Computed values

LaAlO3 (space group Imma) | WC | theoretical band gap 3.65 eV; vs experiment: LaAlO3 (perovskite, R-3c): band gap = 5.6 eV
NiPdPt2Si4 (space group #6), +3.6% shear strain between [100] and [010] | LAK | density of states within about 0.2 eV of the Fermi level 0.271 states/eV per atom | energy relative to the unstrained cell 3.701 meV/atom | shear stress 2.281 GPa
Al2PSb (space group P-4m2), on the lattice of Al2AsSb | MACE-MPA-0 (machine-learned potential) | shear modulus (Hill average) 31.22 GPa | Young's modulus (Hill average) 77.38 GPa | elastic constant C11 94.51 GPa | elastic constant C12 18.74 GPa | elastic constant C13 35.06 GPa | elastic constant C33 78.12 GPa
SnHfS4 (space group #82) | PBE | volume 31.5 Å³/atom
ordered Hf0.25Zr0.5Ti0.25O2 (space group #65) | PET-MAD-S 1.6 (machine-learned potential) | volume 12.2 Å³/atom
Si3C (space group R3m) | r2SCAN | volume 14.7 Å³/atom
double perovskite Ba2MgWO6 (space group Fm-3m), +1.6% biaxial strain in the (001) plane | PBEsol | energy relative to the unstrained cell 4.443 meV/atom | mean in-plane stress, positive in tension 3.522 GPa
ZrEuGeO5 (space group #2) | PBE+U | lattice constant a 5.899 Å | lattice constant b 5.906 Å | lattice constant c 7.621 Å
ZnCd2SeTe2 (space group #44), +1% biaxial strain in the (100) plane | PBE | hole mass (harmonic mean over directions) 0.116 m_e | energy relative to the unstrained cell 1.394 meV/atom | mean in-plane stress, positive in tension 0.711 GPa
NbTa2Si6 (space group #21) | MACE-MPA-0 (machine-learned potential) | volume 14.5 Å³/atom
PtNiPd2Ge4 (space group #6) | PBEsol | density of states within about 0.2 eV of the Fermi level 0.315 states/eV per atom
CuNiCo (space group #156) | PBE (remark: doubtful: it includes the strain energy of another functional's geometry) | energy of formation 0.08 eV/atom